Calculated properties

[harmonic transition-state theory on rev-vdW-DF2] CH2NH2* → CH2* + NH2* on Ru(10-15) (remark: this method missed its lab check on barriers): log10 of the rate constant of the forward reaction in s⁻¹ at 200 °C = 2.9, log10 of the rate constant of the forward reaction in s⁻¹ at 300 °C = 4.8, log10 of the rate constant of the forward reaction in s⁻¹ at 400 °C = 6.1, lg(k_rev/s⁻¹) at 300 °C, site-normalised, unit coverages = -2.0